DFT results

GaN(0001) surface precovered with 3/4 ML NH2 and 1/4 ML NH3 atop Ga, with 1.0 HF per nm² then adsorbed, 1.05 nm² supercell / r2SCAN+rVV10 (remark: from a provisional projection; the polar slab has an unscreened field) / mean ICOHP for F-Ga pairs where the added F binds to 1 Ga -5.80 eV / mean F-Ga bond order (ICOBI) for added F bonded to 1 Ga 0.50